Simulation summary

compound & symmetry & case & functional & remark & ⁶⁹Ga isotropic hyperfine coupling [MHz] & b(⁶⁹Ga) (axial hf term, A∥ = a + 2b) [MHz] \\
\hline
wurtzite gallium nitride & P6$_3$mc & Mn–B complex ($\mathrm{Mn_{Ga}}$–$\mathrm{B_{Ga}}$), charge +1, spin 3/2, about C1 symmetry, nucleus: Ga with 4 N at 1.93 to 2.00 Å, 3.11 Å from the atom with the most spin & DD-PBE0 on HSE06 geometries & the isotropic part lacks core polarization & 19.5 & 1.46 \\